Calculated properties

r²SCAN run on ZrW7 [Im-3m] finished: shear modulus = 127 GPa, Young's modulus = 332 GPa
r²SCAN run on ZnSnAsP [I212121] finished: electron-phonon coupling λ with 0.1 holes per atom in r2SCAN = 0.29, logarithmic mean energy of the phonons that couple with 0.1 holes per atom in r2SCAN = 14.3 meV, superconducting temperature by anisotropic theory with 0.1 holes per atom in r2SCAN = 0.0 K, superconducting temperature with 0.1 holes per atom in r2SCAN = 0.0 K
r²SCAN run on AuPb [P63/mmc] finished: density = 13.18 g/cm³, energy above competing phases = -25 meV/atom, cohesive energy = 3.23 eV/atom, states at Fermi level = 0.34 per eV per atom
r2SCAN+rVV10 run on PtTeICl [P21/m] finished: lattice thermal conductivity in its best direction at 300 K by the Boltzmann equation in r2SCAN = 3.70 W/(m K)